Q: What does r²SCAN give for Ca6Zn5Sn [No. 71]?
A: The K0 is 38 GPa.

Q: What does GGA-PBEsol give for Ti3CN2 [No. 63] (remark: without LO-TO splitting)?
A: The maximum zone-center phonon frequency (no LO-TO splitting) is 638 cm⁻¹.

Task: estimate the GGA-PBEsol result for a (010)-oriented Y5HfP6 surface [No. 12] (17.6 Å film).
Answer: specific surface energy 1.6 J m⁻²

Q: What does DFT-LDA give for an I substitutional on Te (site 4 of 6) in Ge3Bi2Te6 [No. 8] (1 in 18)?
A: The average DOS within approximately ±0.4 eV of the Fermi level is 0.337 states/eV per atom.